- S at the Σ13 (320)[001] symmetric tilt grain boundary in fcc Cu, one solute atom per 0.69 nm²: r2SCAN meta-GGA (remark: only its sign was checked against measurements) Rice-Wang change in the work of separation per solute atom (negative if embrittling) (solute left where the cleavage finds it) -1.62 eV, change in the work of separation per area (solute left where the cleavage finds it) -0.38 J/m²
- C_Si substitutional defect at the coincidence-site-lattice interface of Si-terminated CoSi₂(111) with β-phase Si₃N₄(0001), one solute atom per 0.49 nm², matched at 4:1 surface cells, rotated by 0°, Si3N4 strained by -1.2% and -1.2%: RPBE (remark: the same calculation in r2SCAN missed its lab check; an idealized interface, with no sites tried inside the Si3N4; the fracture surfaces are metastable) Rice-Wang change in the work of separation per solute atom (negative if embrittling) (solute on the CoSi2 fracture surface) 0.11 eV
- Ni at the Σ5 (210)[001] symmetric tilt grain boundary in fcc Ag, one solute atom per 0.75 nm²: DFT (PBEsol) (remark: only its sign in r2SCAN was checked against measurements) Rice-Wang change in the work of separation per solute atom (negative if embrittling) (solute at its most stable site on either fracture surface) 0.22 eV
- B impurity at the Σ9 (221)[11̄0] symmetric tilt grain boundary in body-centered cubic Mo, one solute atom per 0.89 nm²: DFT (PBEsol) (remark: only its sign in r2SCAN was checked against measurements) Rice-Wang change in the work of separation per solute atom (negative if embrittling) (solute left where the cleavage finds it) 0.73 eV
- interstitial F at the Σ5 (210)[001] symmetric tilt grain boundary in fluorite NiSi2, one solute atom per 1.30 nm²: r2SCAN meta-GGA (remark: not checked against measurements; the cut leaves faces that lie above the crystal's plain ones) Rice-Wang change in the work of separation per solute atom (negative if embrittling) (solute left where the cleavage finds it) -1.56 eV, change in the work of separation per area (solute left where the cleavage finds it) -0.19 J/m², free-surface segregation energy from an interstitial site in bulk NiSi2 (negative if bound) (solute left where the cleavage finds it) -3.70 eV
- theta-phase CuAl₂, (101)[010] symmetric tilt GB, P on Cu site, one solute atom per 0.92 nm²: r2SCAN meta-GGA (remark: not checked against measurements; a lower structure of the clean boundary exists) Rice-Wang change in the work of separation per solute atom (negative if embrittling) (solute at its most stable site on either fracture surface) -0.98 eV, change in the work of separation per area (solute at its most stable site on either fracture surface) -0.17 J/m², free-surface segregation energy from a substitutional site in bulk CuAl2 (negative if bound) (solute at its most stable site on either fracture surface) -0.99 eV
- Cu substituting for W at the (112)[1-10] symmetric tilt grain boundary in C11b WSi2, one solute atom per 0.82 nm²: r2SCAN meta-GGA (remark: not checked against measurements) Rice-Wang change in the work of separation per solute atom (negative if embrittling) (solute left where the cleavage finds it) -2.08 eV, change in the work of separation per area (solute left where the cleavage finds it) -0.41 J/m², free-surface segregation energy from a substitutional site in bulk WSi2 (negative if bound) (solute left where the cleavage finds it) -2.60 eV
- interstitial H at the coincidence interface of tetragonal MoSi2(110) with two sheets of graphene, one solute atom per 0.71 nm², matched at 4:13 surface cells, rotated by 13.9°, graphene strained by 2.1% and 1.8%: rev-vdW-DF2 (remark: the same calculation in r2SCAN missed its lab check; an idealized interface, with no sites tried inside the graphene) Rice-Wang change in the work of separation per solute atom (negative if embrittling) (solute on the graphene fracture surface) 1.38 eV
- interstitial B at the Σ9 (221)[11̄0] STGB in RuAl (CsCl type), one solute atom per 0.80 nm²: r2SCAN meta-GGA (remark: not checked against measurements) Rice-Wang change in the work of separation per solute atom (negative if embrittling) (solute at its most stable site on either fracture surface) 0.21 eV, change in the work of separation per area (solute at its most stable site on either fracture surface) 0.04 J/m², free-surface segregation energy from an interstitial site in bulk RuAl (negative if bound) (solute at its most stable site on either fracture surface) -1.57 eV
- S at the coincidence interface of Rh(111) with Al-terminated α-Al2O3(0001), one solute atom per 0.75 nm², matched at 3:1 surface cells, rotated by 30°, Al2O3 strained by -2.2% and -2.2%: DFT (PBEsol) (remark: the same calculation in r2SCAN missed its lab check; an idealized interface, with no sites tried inside the Al2O3; the cell's two interfaces act on each other across the thin layer) Rice-Wang change in the work of separation per solute atom (negative if embrittling) (solute on the Rh fracture surface) -2.18 eV
- O at the Cu(111)/β-Si₃N₄(0001) coincidence interface, one solute atom per 0.50 nm², matched at 9:1 surface cells, rotated by 0°, Si3N4 strained by -0.3% and -0.3%: RPBE (remark: the same calculation in r2SCAN missed its lab check; an idealized interface, with no sites tried inside the Si3N4; the conductor would break within itself first; the fracture surfaces are metastable; includes a transfer of charge that parted faces wouldn't have) Rice-Wang change in the work of separation per solute atom (negative if embrittling) (solute on the Si3N4 fracture surface) 1.98 eV
- As on the Si site at the (101) twin boundary in MnP-type NiSi, one solute atom per 1.01 nm²: DFT (PBEsol) (remark: not checked against measurements; the fracture surfaces are metastable) Rice-Wang change in the work of separation per solute atom (negative if embrittling) (solute left where the cleavage finds it) -0.96 eV
- Cl at the Σ5 (001) twist grain boundary in fcc Ir, one solute atom per 0.74 nm²: DFT (PBEsol) (remark: only its sign in r2SCAN was checked against measurements) Rice-Wang change in the work of separation per solute atom (negative if embrittling) (solute at its most stable site on either fracture surface) -4.43 eV
- N at the Σ13 symmetric tilt grain boundary of hcp Ru with boundary plane (314̄0) and tilt axis [0001], one solute atom per 0.83 nm²: RPBE (remark: only its sign in r2SCAN was checked against measurements; the host has moments that may be an artifact) Rice-Wang change in the work of separation per solute atom (negative if embrittling) (solute left where the cleavage finds it) -1.21 eV
- interfacial O at coincident Mo(110)/Ti(0001), one solute atom per 1.05 nm², matched at 15:14 surface cells, rotated by 0.4°, Ti strained by 1.4% and -0.6%: DFT (PBEsol) (remark: the same calculation in r2SCAN missed its lab check; an idealized interface, with no sites tried inside the Ti; the partner has distorted; a lower, rearranged form isn't counted) Rice-Wang change in the work of separation per solute atom (negative if embrittling) (solute on the Mo fracture surface) 0.57 eV
- Cu-for-Al substitution at the Σ5 (310)[001] symmetric tilt grain boundary in NiAl of CsCl type, one solute atom per 0.78 nm²: r2SCAN meta-GGA (remark: not checked against measurements; the host has moments that may be an artifact) Rice-Wang change in the work of separation per solute atom (negative if embrittling) (solute at its most stable site on either fracture surface) 0.23 eV, change in the work of separation per area (solute at its most stable site on either fracture surface) 0.05 J/m², free-surface segregation energy from a substitutional site in bulk NiAl (negative if bound) (solute at its most stable site on either fracture surface) -0.29 eV
- Rh (fcc) sigma-9 (114)[11̄0] symmetric tilt boundary containing H, one solute atom per 1.23 nm²: RPBE (remark: only its sign in r2SCAN was checked against measurements; the fracture surfaces are metastable) Rice-Wang change in the work of separation per solute atom (negative if embrittling) (solute left where the cleavage finds it) -0.61 eV
- interstitial H at the coincidence interface of C54 TiSi2(001) with bcc Ta(110), one solute atom per 1.18 nm², matched at 6:15 surface cells, rotated by 10.7°, Ta strained by 1.6% and 0.2%, with a the shortest axis and c the longest: DFT (PBEsol) (remark: the same calculation in r2SCAN missed its lab check; an idealized interface, with no sites tried inside the Ta; the conductor would break within itself first) Rice-Wang change in the work of separation per solute atom (negative if embrittling) (solute on the TiSi2 fracture surface) 0.11 eV
- F on an interstitial site at the (211) twin boundary in C11b-structured MoSi₂, one solute atom per 0.85 nm²: DFT (PBEsol) (remark: not checked against measurements) Rice-Wang change in the work of separation per solute atom (negative if embrittling) (solute left where the cleavage finds it) -3.60 eV
- interstitial H at the coincidence interface of Si-terminated NiSi2(111) with Ti-terminated TiN(111), one solute atom per 0.88 nm², matched at 7:12 surface cells, rotated by 10.9°, TiN strained by -2.8% and -2.8%: DFT (PBEsol) (remark: the same calculation in r2SCAN missed its lab check; an idealized interface, with no sites tried inside the TiN; the conductor would break within itself first) Rice-Wang change in the work of separation per solute atom (negative if embrittling) (solute on the NiSi2 fracture surface) 0.09 eV
- C at the coincidence-site interface formed by Cu(111) and wurtzite-type AlN(0001) with Al termination, one solute atom per 0.72 nm², matched at 13:9 surface cells, rotated by 13.9°, AlN strained by -2.2% and -2.2%: RPBE (remark: the same calculation in r2SCAN missed its lab check; an idealized interface, with no sites tried inside the AlN; the conductor would break within itself first; includes a transfer of charge that parted faces wouldn't have) Rice-Wang change in the work of separation per solute atom (negative if embrittling) (solute on the AlN fracture surface) -1.03 eV
- C at the coincidence interface of Mo(110) with β-Si3N4(0001), one solute atom per 1.05 nm², matched at 15:2 surface cells, rotated by 19.5°, Si3N4 strained by 3.6% and 1.5%: RPBE (remark: the same calculation in r2SCAN missed its lab check; an idealized interface, with no sites tried inside the Si3N4; the fracture surfaces are metastable; includes a transfer of charge that parted faces wouldn't have) Rice-Wang change in the work of separation per solute atom (negative if embrittling) (solute on the Si3N4 fracture surface) 1.87 eV
- Au (fcc) sigma-9 (221)[11̄0] symmetric tilt boundary containing Sn, one solute atom per 0.77 nm²: DFT (PBEsol) (remark: only its sign in r2SCAN was checked against measurements) Rice-Wang change in the work of separation per solute atom (negative if embrittling) (solute at its most stable site on either fracture surface) -0.64 eV